First-principles data

SnGe3C2 in P3m1, at 5 GPa by DFT (r2SCAN) -> mean atomic volume 16.2 Å³ per atom
ZrFe₂Ga in Fm-3m, No. 225 by MS2 -> electronic DOS in a window of about ±0.2 eV centered on the Fermi energy 1.157 states/eV per atom, ⟨vF⟩ 1.952 10⁵ m/s, spin polarisation near the Fermi level -68.66 %, maximum local spin moment 0.429 μ_B
Mo2Pb3Sb in Fmm2, on the lattice of Mo2Sn3Sb by DFT-PBEsol -> electronic DOS in a window of about ±0.2 eV centered on the Fermi energy 0.546 states/eV per atom
CuNbGe in I4/mmm, No. 139 by DFT-PBEsol (remark: without LO-TO splitting) -> highest optical phonon frequency at Γ 278 cm^-1
GaBiTeSe in Cm by HISS -> mean atomic volume 29.1 Å³ per atom
Gd3KNa2S6 in C2/m by hybrid DFT (HSE06) -> theoretical energy band gap 3.18 eV
Ga₂Si₂O₇ in Fd-3m, No. 227 by r2SCAN+rVV10 -> theoretical energy band gap 2.35 eV
ordered In₀.₅Ga₀.₅S in Pmn2₁, No. 31, -1.6% axial strain in the [010] direction by hybrid DFT (HSE06) -> theoretical energy band gap 2.91 eV
LuCuGe in P6₃mc, No. 186 by DFT (LDA) -> theoretical energy band gap 0.00 eV
La₄Ag₃Zn in P4/mmm, No. 123, pressure: 4 GPa by DFT-PBEsol -> mean atomic volume 24.5 Å³ per atom
Al₃BN₂As₂ in P3m1, No. 156 by hybrid DFT (HSE06) -> theoretical energy band gap 0.00 eV
CaZnAl in P-62m, No. 189 by PET-MAD-S 1.6 (machine-learned potential) -> C44 48.49 GPa, VRH Poisson's ratio 0.233, polycrystalline longitudinal sound velocity 5.471 km/s, polycrystalline transverse sound velocity 3.227 km/s, Debye temperature from elastic constants 385.7 K
HfSe₃ in P2₁/m, No. 11 by r2SCAN+D3(BJ) -> lowest optical phonon frequency at Γ (imaginary shown as negative) 49.40 cm^-1
CH₄ in C2/c, No. 15, pressure: 2 GPa by rVV10 (remark: without LO-TO splitting) -> highest optical phonon frequency at Γ 3103 cm^-1
TiPtCu2 in P4/mmm by hybrid DFT (HSE06) -> electronic DOS in a window of about ±0.2 eV centered on the Fermi energy 0.857 states/eV per atom, ⟨vF⟩ 3.523 10⁵ m/s
theta-Al₂O₃, -1% axial strain in the [010] direction by SevenNet-0 (machine-learned potential) -> strain energy Es 0.930 meV/atom, axial stress under uniaxial loading (tensile positive) -3.103 GPa